Simulation summary

r2SCAN + Landauer transport run on Al impurity in a Σ13 [001](510) symmetric tilt boundary of BCC Mo, replacing Mo, 1.32 solute atoms per nm² (remark: this method missed its lab check on pure metals' clean boundaries; may not be converged) finished: increase in resistance-area product over the clean boundary = 0.098 fΩ m², resistance-area product = 0.686 fΩ m², mean electron reflection probability = 45.8 %, Landauer conductance per unit area = 0.6679 ×10¹⁵ S/m²